Relaxed structures from a DFT study of these cases:
- the reaction Zn* + F* + Hacac(g) → Zn(acac)* + HF(g) at a top Zn atom (originally bonded to 5 F) on ZnF2(101)
- the reaction Zn(acac)* + F* → Zn vacancy + ZnF(acac)(g) at a top Zn atom (originally bonded to 5 F) on ZnF2(101)
- the reaction Zn* + 2 F* → Zn vacancy + ZnF2(g) at a top Zn atom (originally bonded to 5 F) on ZnF2(101)
- the reaction Zn* + 2 F* + Hacac(g) → Zn vacancy + ZnF(acac)(g) + HF(g) at a top Zn atom (originally bonded to 5 F) on ZnF2(101)
- the etch reaction ZnF2(s) + Hacac(g) → ZnF(acac)(g) + HF(g) of bulk ZnF2 (P42/mnm)
- the reaction Zn* + F* + Sn(acac)2(g) → Zn(acac)* + SnF(acac)(g) at a top Zn atom (originally bonded to 5 F) on ZnF2(101)
- the reaction Zn* + 2 F* + Sn(acac)2(g) → Zn vacancy + ZnF(acac)(g) + SnF(acac)(g) at a top Zn atom (originally bonded to 5 F) on ZnF2(101)
- a top Zn atom (originally bonded to 5 F) carrying 1 acac (the surface has 1 F fewer) on ZnF2(101)

They can include metastable forms and reference structures, such as a clean host or a free molecule. Learned potentials proposed many of the starting structures, and made any amorphous part.

A slab (C5F79H7O2Zn40), relaxed in r2SCAN+rVV10 with the first 20 atoms held:
133
Lattice="10.9191 0 0 -1.7842 12.0526 0 0 0 30" pbc="T T F"
F 0.823 0.425 6
F 6.703 0.678 6
F 4.835 2.836 6.001
F -0.206 3.088 6.001
F 8.846 5.247 6
F 3.805 5.499 6
F 1.936 7.656 6.001
F 7.816 7.91 6.001
F 5.948 10.068 6
F 0.908 10.32 6
Zn 4.981 1.09 6.784
Zn 1.267 2.139 6.784
Zn 8.992 3.501 6.785
Zn 5.278 4.55 6.784
Zn 2.083 5.91 6.784
Zn 9.289 6.961 6.784
Zn 6.094 8.322 6.785
Zn 2.38 9.37 6.784
Zn -0.814 10.732 6.784
Zn 6.392 11.782 6.784
F 3.06 1.213 7.427
F 8.97 1.481 7.422
F 7.071 3.62 7.428
F 2.066 3.891 7.429
F 0.161 6.032 7.42
F 6.073 6.301 7.42
F 4.173 8.442 7.425
F -0.832 8.717 7.427
F 8.183 10.849 7.418
F 3.17 11.124 7.429
F 5.697 1.315 8.638
F 0.729 1.621 8.642
F 9.706 3.732 8.638
F 4.742 4.023 8.641
F 2.802 6.137 8.641
F 8.746 6.431 8.636
F 6.808 8.542 8.64
F 1.846 8.845 8.638
F -0.088 10.973 8.639
F 5.848 11.246 8.634
Zn 2.398 0.67 9.308
Zn 9.76 1.812 9.298
Zn 6.403 3.062 9.31
Zn 2.871 4.215 9.315
Zn -0.501 5.484 9.295
Zn 6.867 6.619 9.299
Zn 3.513 7.885 9.303
Zn -0.026 9.058 9.307
Zn 7.518 10.294 9.293
Zn 3.968 11.445 9.302
F 7.95 2.041 10.082
F 3.043 2.369 10.099
F 1.052 4.463 10.067
F 7.04 4.774 10.083
F 5.058 6.854 10.074
F 0.137 7.2 10.067
F 9.075 9.28 10.066
F 4.133 9.598 10.087
F 2.17 11.72 10.109
F 8.168 12.008 10.052
F 10.555 2.254 11.146
F 9.652 4.981 11.142
F 7.67 7.066 11.149
F 6.752 9.796 11.142
F 4.771 11.88 11.141
F 1.644 0.187 11.172
F 5.63 2.557 11.163
F 3.658 4.644 11.176
F 2.749 7.385 11.159
F 0.793 9.504 11.152
Zn 10.727 0.394 11.902
Zn 7.169 1.538 11.944
Zn 0.288 3.962 11.908
Zn 7.845 5.218 11.932
Zn 4.298 6.355 11.935
Zn 0.937 7.643 11.907
Zn 8.302 8.773 11.914
Zn 4.949 10.048 11.934
Zn 3.833 2.783 11.976
Zn 1.411 11.239 11.96
F 8.855 0.59 12.569
F 1.94 3.002 12.592
F 7.879 3.299 12.605
F 5.98 5.446 12.621
F 0.975 5.717 12.588
F -0.928 7.86 12.588
F 4.999 8.12 12.58
F 3.082 10.278 12.646
F 8.981 10.524 12.576
F 3.922 0.893 12.746
F 0.54 0.715 13.78
F 6.536 0.9 13.781
F 4.617 3.204 13.813
F -0.38 3.42 13.796
F 8.706 5.572 13.768
F 3.622 5.842 13.817
F 1.723 7.95 13.795
F 7.66 8.214 13.806
F 5.767 10.343 13.801
F 0.677 10.62 13.764
Zn 8.321 0.08 14.429
Zn 1.361 2.47 14.436
Zn 8.636 3.539 14.441
Zn 1.709 5.912 14.432
Zn 9.467 7.315 14.435
Zn 5.74 8.333 14.423
Zn 2.49 9.663 14.427
Zn -1.225 10.773 14.423
Zn 5.439 4.886 14.475
Zn 4.628 1.185 14.645
F 2.722 1.441 15.235
F 8.774 1.792 15.226
F 1.832 4.182 15.245
F 4.026 8.769 15.218
F 6.999 4.084 15.262
F 0.024 6.397 15.263
F 5.836 6.612 15.267
F -1.045 9.035 15.253
F 7.987 11.172 15.251
O 2.727 11.319 15.497
O 5.375 1.884 16.304
H 0.987 9.699 16.607
C 2.479 11.222 16.776
H 2.602 9.121 17.062
C 1.874 9.925 17.213
C 5.114 1.423 17.445
C 4.545 0.152 17.703
H 1.578 9.932 18.26
H 6.297 2.919 18.378
C 5.411 2.328 18.604
H 4.574 3.022 18.719
H 2.531 11.973 18.734
H 5.537 1.785 19.539

A slab (C5F79H7O2Zn40), relaxed in r2SCAN+rVV10 with the first 20 atoms held:
133
Lattice="10.9191 0 0 -1.7842 12.0526 0 0 0 30" pbc="T T F"
F 0.823 0.425 6
F 6.703 0.678 6
F 4.835 2.836 6.001
F -0.206 3.088 6.001
F 8.846 5.247 6
F 3.805 5.499 6
F 1.936 7.656 6.001
F 7.816 7.91 6.001
F 5.948 10.068 6
F 0.908 10.32 6
Zn 4.981 1.09 6.784
Zn 1.267 2.139 6.784
Zn 8.992 3.501 6.785
Zn 5.278 4.55 6.784
Zn 2.083 5.91 6.784
Zn 9.289 6.961 6.784
Zn 6.094 8.322 6.785
Zn 2.38 9.37 6.784
Zn -0.814 10.732 6.784
Zn 6.392 11.782 6.784
F 3.062 1.211 7.427
F 8.971 1.48 7.422
F 7.072 3.619 7.429
F 2.067 3.889 7.429
F 0.162 6.03 7.42
F 6.074 6.3 7.42
F 4.174 8.441 7.425
F -0.831 8.716 7.427
F 8.184 10.847 7.418
F 3.171 11.122 7.429
F 5.699 1.314 8.637
F 0.73 1.619 8.642
F 9.708 3.73 8.637
F 4.742 4.021 8.641
F 2.803 6.135 8.64
F 8.747 6.429 8.636
F 6.81 8.541 8.639
F 1.847 8.843 8.638
F -0.087 10.972 8.639
F 5.849 11.244 8.633
Zn 2.4 0.668 9.308
Zn 9.761 1.811 9.298
Zn 6.404 3.061 9.31
Zn 2.872 4.213 9.315
Zn -0.5 5.482 9.295
Zn 6.868 6.617 9.299
Zn 3.514 7.884 9.303
Zn -0.026 9.057 9.307
Zn 7.519 10.293 9.293
Zn 3.97 11.444 9.301
F 7.952 2.04 10.082
F 3.043 2.367 10.098
F 1.053 4.462 10.066
F 7.041 4.773 10.083
F 5.059 6.853 10.074
F 0.138 7.199 10.067
F 9.076 9.279 10.067
F 4.133 9.596 10.087
F 2.172 11.719 10.108
F 8.169 12.007 10.052
F 10.557 2.252 11.146
F 9.653 4.978 11.142
F 7.672 7.065 11.149
F 6.753 9.794 11.142
F 4.773 11.878 11.14
F 1.645 0.184 11.172
F 5.631 2.555 11.162
F 3.661 4.642 11.176
F 2.75 7.383 11.158
F 0.795 9.503 11.152
Zn 10.729 0.393 11.902
Zn 7.171 1.536 11.943
Zn 0.289 3.96 11.909
Zn 7.847 5.217 11.932
Zn 4.299 6.353 11.935
Zn 0.938 7.641 11.907
Zn 8.302 8.772 11.915
Zn 4.95 10.046 11.933
Zn 3.834 2.782 11.975
Zn 1.414 11.237 11.959
F 8.857 0.589 12.57
F 1.941 3.001 12.593
F 7.879 3.297 12.606
F 5.981 5.446 12.622
F 0.974 5.715 12.588
F -0.927 7.86 12.588
F 4.999 8.119 12.58
F 3.084 10.279 12.647
F 8.982 10.523 12.577
F 3.922 0.892 12.745
F 0.542 0.714 13.78
F 6.535 0.897 13.778
F 4.62 3.203 13.812
F -0.38 3.417 13.797
F 8.708 5.571 13.766
F 3.622 5.84 13.816
F 1.723 7.947 13.795
F 7.661 8.212 13.808
F 5.77 10.341 13.802
F 0.68 10.617 13.766
Zn 8.323 0.076 14.428
Zn 1.364 2.467 14.436
Zn 8.638 3.535 14.441
Zn 1.711 5.908 14.431
Zn 9.47 7.312 14.435
Zn 5.741 8.33 14.422
Zn 2.488 9.662 14.428
Zn -1.222 10.769 14.423
Zn 5.442 4.884 14.474
Zn 4.631 1.184 14.644
F 2.726 1.438 15.234
F 8.77 1.787 15.227
F 1.834 4.179 15.245
F 4.025 8.768 15.216
F 7.004 4.085 15.263
F 0.026 6.394 15.263
F 5.834 6.61 15.268
F -1.041 9.032 15.254
F 7.991 11.17 15.251
O 2.73 11.317 15.501
O 5.382 1.883 16.299
H 0.999 9.697 16.629
C 2.492 11.222 16.78
H 2.621 9.121 17.064
C 1.894 9.923 17.225
C 5.128 1.424 17.443
C 4.562 0.153 17.706
H 1.61 9.93 18.275
H 6.42 2.789 18.425
C 5.446 2.331 18.595
H 4.71 3.139 18.607
H 2.556 11.974 18.738
H 5.427 1.821 19.556

A slab (C5F79H7O2Zn40), relaxed in r2SCAN+rVV10 with the first 20 atoms held:
133
Lattice="10.9191 0 0 -1.7842 12.0526 0 0 0 30" pbc="T T F"
F 0.823 0.425 6
F 6.703 0.678 6
F 4.835 2.836 6.001
F -0.206 3.088 6.001
F 8.846 5.247 6
F 3.805 5.499 6
F 1.936 7.656 6.001
F 7.816 7.91 6.001
F 5.948 10.068 6
F 0.908 10.32 6
Zn 4.981 1.09 6.784
Zn 1.267 2.139 6.784
Zn 8.992 3.501 6.785
Zn 5.278 4.55 6.784
Zn 2.083 5.91 6.784
Zn 9.289 6.961 6.784
Zn 6.094 8.322 6.785
Zn 2.38 9.37 6.784
Zn -0.814 10.732 6.784
Zn 6.392 11.782 6.784
F 3.057 1.212 7.428
F 8.97 1.478 7.427
F 7.073 3.616 7.427
F 2.065 3.89 7.422
F 0.162 6.026 7.417
F 6.074 6.301 7.419
F 4.176 8.446 7.429
F -0.834 8.713 7.419
F 8.188 10.857 7.433
F 3.174 11.124 7.429
F 5.704 1.315 8.638
F 0.718 1.61 8.64
F 9.705 3.722 8.642
F 4.746 4.019 8.639
F 2.804 6.141 8.638
F 8.75 6.432 8.636
F 6.821 8.547 8.633
F 1.843 8.842 8.635
F -0.092 10.963 8.637
F 5.85 11.244 8.634
Zn 2.384 0.665 9.31
Zn 9.763 1.798 9.308
Zn 6.411 3.058 9.312
Zn 2.869 4.219 9.299
Zn -0.501 5.473 9.292
Zn 6.871 6.628 9.297
Zn 3.513 7.898 9.306
Zn -0.037 9.041 9.295
Zn 7.524 10.3 9.306
Zn 3.978 11.45 9.311
F 7.961 2.041 10.094
F 3.043 2.371 10.078
F 1.05 4.446 10.061
F 7.049 4.778 10.068
F 5.063 6.872 10.07
F 0.14 7.187 10.057
F 9.079 9.28 10.079
F 4.129 9.61 10.105
F 2.163 11.706 10.082
F 8.122 12.013 10.115
F 1.596 0.157 11.149
F 3.668 4.665 11.149
F 9.661 4.994 11.149
F 0.79 9.473 11.136
F 6.752 9.777 11.134
F 10.543 2.241 11.172
F 5.658 2.56 11.167
F 7.67 7.067 11.153
F 2.747 7.39 11.152
F 4.8 11.894 11.153
Zn 3.855 2.817 11.931
Zn 0.294 3.955 11.908
Zn 7.847 5.219 11.916
Zn 4.301 6.373 11.927
Zn 0.93 7.621 11.905
Zn 8.296 8.779 11.933
Zn 1.38 11.201 11.907
Zn 10.699 0.406 11.976
Zn 7.23 1.537 11.963
Zn 4.965 10.062 11.955
F 3.84 0.894 12.621
F 1.976 3.031 12.583
F 7.917 3.314 12.595
F 5.973 5.425 12.592
F 0.998 5.71 12.578
F -0.934 7.84 12.587
F 4.98 8.121 12.597
F 8.983 10.531 12.604
F 3.086 10.32 12.654
F 8.856 0.603 12.758
F 0.682 10.584 13.727
F 0.679 0.744 13.796
F 6.454 1.054 13.771
F 4.621 3.167 13.81
F -0.339 3.448 13.782
F 8.654 5.555 13.805
F 3.627 5.817 13.806
F 1.722 7.938 13.793
F 7.673 8.211 13.818
F 5.836 10.319 13.77
Zn 4.623 1.1 14.44
Zn 1.434 2.489 14.426
Zn 8.648 3.573 14.437
Zn 5.436 4.9 14.444
Zn 1.712 5.904 14.429
Zn 9.458 7.3 14.439
Zn 5.726 8.381 14.442
Zn 2.486 9.662 14.425
Zn -1.173 10.731 14.434
Zn 8.325 0.091 14.678
F 0.008 6.345 15.238
F 5.85 6.627 15.226
F 3.986 8.776 15.235
F 2.931 1.585 15.264
F 8.888 1.902 15.292
F 6.91 3.964 15.252
F 1.859 4.182 15.264
F -1 8.991 15.266
F 8.151 11.241 15.326
O 2.677 11.366 15.414
O 5.226 11.788 16.068
C 2.494 11.468 16.716
H 0.394 11.679 16.77
H 0.946 10.007 16.87
C 6.581 0.193 17.15
C 1.157 11.028 17.209
H 7.578 1.99 17.576
C 3.448 11.995 17.553
H 8.486 0.562 18.03
C 7.486 0.997 18.027
H 1.077 11.062 18.294
H 4.957 0.143 18.579
H 7.104 1.102 19.041

A slab (C5F79H7O2Zn40), relaxed in r2SCAN+rVV10 with the first 20 atoms held:
133
Lattice="10.9191 0 0 -1.7842 12.0526 0 0 0 30" pbc="T T F"
F 0.823 0.425 6
F 6.703 0.678 6
F 4.835 2.836 6.001
F -0.206 3.088 6.001
F 8.846 5.247 6
F 3.805 5.499 6
F 1.936 7.656 6.001
F 7.816 7.91 6.001
F 5.948 10.068 6
F 0.908 10.32 6
Zn 4.981 1.09 6.784
Zn 1.267 2.139 6.784
Zn 8.992 3.501 6.785
Zn 5.278 4.55 6.784
Zn 2.083 5.91 6.784
Zn 9.289 6.961 6.784
Zn 6.094 8.322 6.785
Zn 2.38 9.37 6.784
Zn -0.814 10.732 6.784
Zn 6.392 11.782 6.784
F 3.062 1.212 7.43
F 8.967 1.482 7.43
F 7.073 3.621 7.429
F 2.067 3.891 7.426
F 0.162 6.033 7.42
F 6.073 6.301 7.419
F 4.173 8.441 7.423
F -0.835 8.716 7.429
F 8.185 10.851 7.422
F 3.169 11.123 7.43
F 5.709 1.313 8.634
F 0.73 1.616 8.642
F 9.713 3.73 8.636
F 4.745 4.016 8.638
F 2.805 6.137 8.637
F 8.744 6.427 8.635
F 6.809 8.547 8.638
F 1.841 8.842 8.638
F -0.087 10.97 8.639
F 5.849 11.249 8.634
Zn 2.398 0.662 9.312
Zn 9.765 1.813 9.305
Zn 6.411 3.058 9.306
Zn 2.876 4.215 9.307
Zn -0.499 5.486 9.293
Zn 6.865 6.626 9.296
Zn 3.51 7.887 9.303
Zn -0.034 9.055 9.312
Zn 7.516 10.3 9.299
Zn 3.967 11.444 9.304
F 7.964 2.062 10.105
F 3.036 2.368 10.093
F 1.059 4.47 10.061
F 7.033 4.778 10.083
F 5.056 6.854 10.074
F 0.132 7.199 10.075
F 9.07 9.286 10.075
F 4.139 9.596 10.078
F 2.173 11.724 10.117
F 8.166 12.013 10.065
F 5.633 2.545 11.148
F 9.65 4.956 11.133
F 7.675 7.074 11.14
F 6.746 9.801 11.147
F 4.779 11.877 11.139
F 1.645 0.177 11.177
F 10.572 2.255 11.152
F 3.667 4.645 11.164
F 2.743 7.384 11.157
F 0.781 9.508 11.153
Zn 10.736 0.396 11.916
Zn 0.307 3.968 11.899
Zn 7.848 5.226 11.912
Zn 4.292 6.354 11.932
Zn 0.939 7.656 11.918
Zn 8.288 8.782 11.928
Zn 4.937 10.046 11.937
Zn 7.167 1.536 11.951
Zn 3.837 2.776 11.955
Zn 1.413 11.231 11.977
F 8.869 0.619 12.585
F 1.949 3.012 12.594
F 5.994 5.464 12.634
F 0.967 5.725 12.593
F -0.934 7.874 12.586
F 4.997 8.113 12.575
F 3.064 10.233 12.616
F 8.977 10.53 12.598
F 7.816 3.32 12.664
F 3.891 0.9 12.756
F 8.728 5.582 13.727
F 0.582 0.723 13.789
F 6.534 0.88 13.763
F 4.619 3.242 13.757
F -0.36 3.421 13.794
F 3.617 5.847 13.809
F 1.702 7.95 13.817
F 7.634 8.192 13.809
F 5.766 10.331 13.804
F 0.686 10.611 13.796
Zn 8.301 0.081 14.432
Zn 1.397 2.471 14.433
Zn 8.683 3.558 14.43
Zn 1.71 5.923 14.437
Zn 9.473 7.317 14.425
Zn 5.71 8.326 14.425
Zn -1.214 10.77 14.445
Zn 5.449 4.859 14.452
Zn 2.504 9.672 14.455
Zn 4.597 1.108 14.671
F 8.761 1.809 15.226
F 4 8.732 15.232
F 7.991 11.202 15.246
F 2.749 1.481 15.31
F 1.841 4.189 15.255
F -0.001 6.354 15.267
F 5.812 6.588 15.269
F -1.087 9.021 15.26
F 2.848 11.327 15.329
O 7.107 4.199 15.438
O 5.541 2.16 16.007
C 7.125 4.365 16.745
H 7.854 6.343 16.84
H 9.118 5.116 16.874
C 5.436 2.616 17.166
C 8.116 5.361 17.246
C 6.271 3.695 17.589
H 3.444 2.296 17.749
H 4.493 0.926 18.045
C 4.44 2.015 18.105
H 8.147 5.415 18.332
H 6.269 3.967 18.636
H 4.567 2.351 19.131
